compound; space group; functional; calculated energy gap [eV]
Cd2GaF7 (cadmium gallium fluoride); P21/c; DD-r²SCANH with spin-orbit coupling; 8.37
ThAl4C4 (thorium aluminum carbide); I4/m; HSE06; 0.41